Calculations on a shorted capacitor of wurtzite Al0.67Sc0.33N (0001) on Pt(111) and under W-ended WN(0001) (8 cation planes thick, ordered alloy with zigzag chains of the rarer cation, fcc Pt and NiAs-type WN strained to fit the film, abrupt single-domain model) with r²SCAN+rVV10 (remark: not checked against measurements) yield a ΦBn(P↑) − ΦBn(P↓), averaged over both interfaces of 0.16 eV, an energy of the up-polarized state relative to the down-polarized state of 1.97 J m⁻² and a top-electrode voltage needed to cancel the built-in energy bias between the two polarities, to first order of -0.89 V.

Calculations on a metal-ferroelectric-metal stack of (111)-oriented Pca2_1 Hf0.5Zr0.5O2 and Rh(111) electrodes at zero bias (6 cation planes thick, ordered alloy, fcc Rh strained to fit the film, abrupt single-domain model, polarization counted from cubic fluorite, with 1 O removed for each outermost cation at its top interface) with RPBE on r²SCAN+rVV10 geometries (remark: not checked against measurements) yield a ΦBn(P↑) − ΦBn(P↓), averaged over both interfaces of -0.22 eV and an energy of the up-polarized state relative to the down-polarized state of 0.29 J m⁻².

Calculations on an MFM capacitor at V = 0 (film: Pca21 ZrO2 (001), both electrodes: W (110)) (8 cation planes thick, bcc W strained to fit the film, abrupt single-domain model, polarization counted from cubic fluorite, with 1/2 O removed and 1/2 N added for each outermost cation at its top interface) with PBEsol on r²SCAN+rVV10 geometries (remark: not checked against measurements) yield a ΦBn(P↑) − ΦBn(P↓), averaged over both interfaces of -0.21 eV and an energy of the up-polarized state relative to the down-polarized state of -0.01 J m⁻².

With PBEsol on r²SCAN+rVV10 geometries, we obtain for an MFM capacitor at V = 0 (film: Pca21 HfO2 (111), both electrodes: Ru (0001)) (6 cation planes thick, hcp Ru strained to fit the film, abrupt single-domain model, polarization counted from cubic fluorite, with 1 O removed for each outermost cation at its top interface) (remark: not checked against measurements) a ΦBn(P↑) − ΦBn(P↓), averaged over both interfaces of -0.27 eV and an energy of the up-polarized state relative to the down-polarized state of 0.28 J m⁻².

With PBEsol on r²SCAN+rVV10 geometries, we obtain for a shorted capacitor of polar (Pca21) Hf0.5Zr0.5O2 (001) between W(110) electrodes (8 cation planes thick, ordered alloy, bcc W strained to fit the film, abrupt single-domain model, polarization counted from cubic fluorite, with Zr in place of all the outermost cations at its top interface) (remark: not checked against measurements) a ΦBn(P↑) − ΦBn(P↓), averaged over both interfaces of 0.01 eV and an energy of the up-polarized state relative to the down-polarized state of -0.02 J m⁻².

Calculations on a shorted capacitor of polar (Pca21) HfO2 (001) between Mo(110) electrodes (8 cation planes thick, bcc Mo strained to fit the film, abrupt single-domain model, polarization counted from cubic fluorite, with 1/2 O removed and 1/2 N added for each outermost cation at its top interface) with LDA on r²SCAN+rVV10 geometries (remark: not checked against measurements) yield a ΦBn(P↑) − ΦBn(P↓), averaged over both interfaces of -0.51 eV and an energy of the up-polarized state relative to the down-polarized state of -0.02 J m⁻².

Calculations on the Mo(110)/w-Al0.67Sc0.33N(0001)/Mo(110) capacitor in short circuit (8 cation planes thick, ordered alloy with zigzag chains of the rarer cation, bcc Mo strained to fit the film, single domain, with In in place of all the outermost cations at its top interface) with r²SCAN+rVV10 (remark: not checked against measurements; an interface reacted) yield a ΦBn(P↑) − ΦBn(P↓), averaged over both interfaces of -0.43 eV, an energy of the up-polarized state relative to the down-polarized state of -0.73 J m⁻² and a top-electrode voltage needed to cancel the built-in energy bias between the two polarities, to first order of 0.35 V.

With PBEsol on r²SCAN+rVV10 geometries, we obtain for a shorted capacitor of polar (Pca21) Hf0.5Zr0.5O2 (001) between RuAl(110) electrodes (8 cation planes thick, ordered alloy, CsCl-type RuAl strained to fit the film, abrupt single-domain model, polarization counted from cubic fluorite, with 1 O removed for each outermost cation at its top interface) (remark: not checked against measurements; a band edge may be pinned at the Fermi level) a ΦBn(P↑) − ΦBn(P↓), averaged over both interfaces of -0.65 eV.